Computed values

At the r²SCAN level, interstitial N in TiTa2C2 in C2/c shows a binding energy of a single interstitial N atom of 3.14 eV, a relaxation volume of one N interstitial of 0.2 Å³ and a change in the cell's net magnetic moment due to a single nitrogen interstitial of 0.00 Bohr magnetons.
According to r2SCAN+rVV10, the (10-17) surface of NaSmTe2 in R-3m has a γ_surf of 0.48 J/m^2.
According to r²SCAN, margarosanite (PbCa2Si3O9) has a self-trapped hole level depth of 2.27 eV and an EST(h⁺) of 0.839 eV.
At the r²SCAN level, Ge2Te3 in P-31m shows a net magnetization of 0.00 Bohr magnetons per atom.
At the r²SCAN level, Hg2Ag5Mg in Pbam, orthorhombic shows a V/N of 18.4 Å³ per atom.
At the r²SCAN level, V_O⁰ in AlSmO3 perovskite (remark: 4f moments left out) shows a change in total supercell magnetisation on introducing a vacancy of 0.00 Bohr magnetons.
According to r²SCAN, GaHf4C3 in P6_3/mmc, hexagonal has a V/N of 14.4 Å³ per atom.
At the r²SCAN level, Cu2PSe3 in Imm2, orthorhombic shows a K0 of 65 GPa.
According to HSE06, as a correction to r2SCAN+rVV10, a (0001)-oriented Al2Mg2Po5 surface in P-3m1, trigonal has an IP_HSE06 of 4.35 eV and an EA (HSE06) of 4.09 eV.
At the r2SCAN+U level, VYO4 in I4_1/amd, tetragonal shows a net magnetization of 0.00 Bohr magnetons per atom.
At the r²SCAN level, a (112)-oriented Rh3Ni3Hf2 surface in Pmmm, orthorhombic shows a γ_surf of 2.31 J/m^2.
At the r2SCAN+rVV10 level, MoSn8Pb7Te16 in Fmm2, orthorhombic shows a mass density of 7.28 g/cc, an E_hull (compound itself excluded from the hull) of 66 meV/atom, a cohesion energy of 3.29 eV atom⁻¹ and a total density of states (TDOS) at EF of 0.13 per eV per atom.
At the r²SCAN level, Y15Bi16NiO48 in P1 (remark: with spin-orbit coupling) shows an E_hull (compound itself excluded from the hull) of 96 meV/atom.
At the r²SCAN level, the (4-1-32) surface of Hf12TiN7 in R-3 shows a γ_surf of 1.68 J/m^2.
According to r²SCAN, a (100)-oriented L12 InSc3 surface has an Ead of H using r²SCAN of -0.98 eV, an Ead of S using r²SCAN of -4.31 eV and an E_ads(H) − E_ads(S) (r2SCAN) of 3.33 eV.
At the DD-RSH-CAM with spin-orbit coupling level, NaSrBO3 in P21/c shows a calculated excess of the smallest direct bandgap over the fundamental bandgap at the DD-RSH-CAM level of 0.03 eV.
According to r2SCAN+rVV10, SnZnAg2TeS3 in Cm, monoclinic has a modulus of rigidity (G) of 16 GPa and an elastic modulus of 44 GPa.
According to r2SCAN+rVV10, ZnSr2AsN in P2_1/m, monoclinic has a V/N of 22.3 Å³ per atom.
According to r2SCAN+U, a neutral O vacancy in FeAlO(PO4) in P21/c has a change in total supercell magnetisation on introducing a vacancy of 0.00 Bohr magnetons.
According to r²SCAN, a (101)-oriented PtZrLa surface in Pnma, orthorhombic (slab: large) has an Ead of H using r²SCAN of -1.23 eV, an adsorption energy of CO calculated with the r²SCAN functional of -3.012 eV and a r²SCAN adsorption energy difference ΔE_H − ΔE_CO of 1.79 eV.
At the r2SCAN+rVV10 level, B33 NiZr in Cmcm, orthorhombic shows a mass density of 7.60 g/cc, an E_hull (compound itself excluded from the hull) of -65 meV/atom, a cohesion energy of 5.90 eV atom⁻¹ and a total density of states (TDOS) at EF of 0.48 per eV per atom. Experiment gives it a cohesive energy of 5.88 eV per atom (B33 (CrB type)).
According to the study of doping limits (r2SCAN, against HSE06's band edges), α-Al2SrO4 has an n-type pinning energy below the CBM of -0.35 eV.
At the a hydrogen-like model (on r2SCAN+rVV10's band mass) level, Cu on Zn's site in Ag2ZnGeTe4 in I-4 (remark: a hydrogen-like estimate) shows an acceptor transition level relative to the valence band maximum of 0.03 eV and an ionisation energy of the defect's deepest level with respect to the closer band edge of 0.03 eV.
According to r2SCAN+U, V21Li9O40 in I-4, tetragonal has a maximum local magnetic moment of 1.53 Bohr magnetons, a Js of 0.56 T and an energy advantage of parallel spin alignment over the best alternative arrangement of 5 meV per magnetic atom.